{"compound": "Ga7AlSe5S3", "space_group": "P3m1", "system": "+6.75% shear deformation between [1-100] and [11-20]", "method": "rev-vdW-DF2", "electron effective mass m* [m0]": 0.41}
{"compound": "Pd5In", "space_group": "Cmmm", "method": "HSE", "calculated electronic band gap [eV]": 0.00}